Computed values

wurtzite AlN in P63mc, Mg on Al's site next to Ti on Al's site, charge +1, spin 1/2, about Cs symmetry, nucleus: Al with 4 N at 1.87 to 1.91 Å, 1.91 Å from the atom with the most spin
functional: DD-PBE0 on HSE06 geometries
²⁷Al quadrupolar coupling constant: 5.70 MHz
integrated spin magnetization in the atom's Voronoi volume: -0.002 electrons